tetragonal Zn5SSe2Te2 (space group I-4m2) by DFT-LDA → mean electron effective mass 0.09 electron masses
orthorhombic Hf4Zr2VSb2 (space group Amm2) by DFT (PBEsol) → formation energy -0.38 eV per atom
(110) tetragonal MoRuAl surface (space group I4mm), 6.2 Å thick by hybrid DFT (HSE06) → calculated band gap 0.00 eV
(010) orthorhombic URuB4 surface (space group Cmmm), 9.3 Å thick by DFT (r2SCAN) → work function 3.13 eV
(001) orthorhombic YIrGa surface (space group Pnma), 15.4 Å thick by SCAN+rVV10 (remark: doubtful: it includes the strain energy of another functional's geometry) → surface energy 1.83 J/m²
orthorhombic InGa4P2N2Sb (space group Imm2) by DFT-LDA → density of states within about 0.4 eV of the Fermi level 0.175 states/eV per atom
Pd4Au3Sn2 (space group C2/m), (010) surface, 8.3 Å film by DFT (PBEsol) → surface energy 1.25 J/m²
monoclinic FrLi2AgS2 (space group C2/m) by WC (remark: doubtful: it includes the strain energy of another functional's geometry) → energy of mixing from FrLi3S2 and FrAg3S2 in the P-3m1 structure -21.62 meV/atom
monoclinic Hf5S6Se2Te2 (space group Cm), neutral tellurium vacancy (site 1 of 2), 30-atom cell, chemical potentials of the pure elements by rVV10 (remark: doubtful: it relaxed to a cell whose proportions differ from the given one's by over 8%) → formation energy 2.62 eV
fluorite-type AuIn2, hafnium substitutional on indium, 3.12% Hf doping by optB88-vdW (remark: doubtful) → density of states within about 0.4 eV of the Fermi level 0.307 states/eV per atom
wolframite-type InVO4, tungsten substitutional on vanadium, 1 out of 4 by DFT (PBEsol) → substitution energy 0.31 eV
Pt3AuB4 (space group C222) by MVS → density of states within about 0.4 eV of the Fermi level 0.272 states/eV per atom
monoclinic Y2SiMoO8 (space group C2), neutral interstitial molybdenum, 24-atom cell, chemical potentials of the pure elements by DFT (PBEsol) (remark: doubtful: it relaxed to a cell whose proportions differ from the given one's by over 8%) → formation energy 3.03 eV
V8Rh (space group I4/mmm), Hf substituting for V (next to 8 V), 1 in 24 by SevenNet-l3i5 (machine-learned potential) → substitution energy 0.14 eV
V4GeSe8 (space group F-43m) by DFT (r2SCAN) → density of states within about 0.4 eV of the Fermi level 0.442 states/eV per atom, spin polarisation near the Fermi level 84.49 %, largest spin moment on one atom 1.888 μB
cubic Ba2UNiO6 (space group Fm-3m) by DFT (r2SCAN) → largest spin moment on one atom 1.611 μB